First-principles data

compound, space group, functional, magnetic moment [μB/atom]
Cs2GaNpBr6, "C2/m, monoclinic", r²SCAN+U, 0.4